Calculated properties

Si dangling bond (backed by three Si) near the interface of SiO2 on Si(001) under 1.5% biaxial compression, at a depth of 0.9 Å in the Si from interface 2 / TASK (remark: one site in one model; the same calculation in HSE06 failed its lab check) / effective U for charge state 0 1.16 eV